Simulation summary

Q: What does PBEsol give for MgO2 (magnesium oxide) (Pa-3, #205)?
A: The volume is 9.4 Å³/atom.

Q: What does PBEsol give for YSc2Ir3 intermetallic (P4/mmm, #123)?
A: The energy of formation is -0.90 eV/atom.

Q: What does vdW-DF-C09 give for the (100) surface of Hf2Nb3TiC6 (C2/m) (14.3 Å film) (remark: doubtful: it includes the strain energy of another functional's geometry)?
A: The surface energy is 3.96 J/m2.

Task: estimate the r²SCAN result for Ta2NbWSe8 (Pmm2).
Answer: density of states within about 0.4 eV of the Fermi level 0.528 states/eV per atom

Task: estimate the PBEsol result for NbW4Mo intermetallic (P3m1, #156).
Answer: volume 15.9 Å³/atom

Q: What does r²SCAN give for a neutral scandium vacancy in a sheet of ScSeCl (36-atom cell)?
A: The height between the outermost atoms is 5.782 Å, the mean outward shift of the defect site's first shell of neighbours is 0.203 Å and the largest shift of a host atom is 0.802 Å.

Q: What does r²SCAN give for Y2Cr3FeCo2C2 (Fmmm, #69) (remark: not the ground state; doubtful)?
A: The shear modulus (Hill average) is 60.44 GPa, the Young's modulus (Hill average) is 157.4 GPa, the energy of mixing from YFe2CoC and YCr2CoC in the P4/mmm structure is -11.31 meV/atom, the Poisson's ratio (Hill average) is 0.302, the longitudinal speed of sound in a polycrystal is 5.646 km/s and the transverse speed of sound in a polycrystal is 3.006 km/s.

Task: estimate the HSE06+D3(BJ) result for a substitutional lead impurity at the tin site in HfZr2SnSe8 (hafnium zirconium tin selenide) (P-3m1, #164) (1 in 4) (remark: doubtful: it includes the strain energy of another functional's geometry).
Answer: substitution energy 1.33 eV

Q: What does HSE06+D3 give for a freestanding sheet of WMoSSe3 (P21/m, #11) (2 layers)?
A: The cleavage energy is 0.38 J/m2.

Task: estimate the PBEsol result for a substitutional phosphorus impurity at the oxygen site (site 1 of 3) in Sr2SnO4 (strontium tin oxide) (P42/ncm, #138) (1 in 16) (remark: doubtful: the moment doesn't fit the electron count, so bands are partly filled on this k-mesh).
Answer: net spin moment of the cell 0.750 μB and largest spin moment on one atom 0.323 μB

Task: estimate the PBEsol result for a substitutional antimony impurity at the germanium site (14-fold site) in MnRu4Ge3 (manganese ruthenium germanide) (I4/mmm, #139) (1 in 12).
Answer: substitution energy 1.16 eV

Task: estimate the MACE-MPA-0 (machine-learned potential) result for a neutral lead vacancy (site 1 of 2) in MgPb3S4 (magnesium lead sulfide) (R-3m, #166) (32-atom cell, from the pure elements).
Answer: defect formation energy 1.50 eV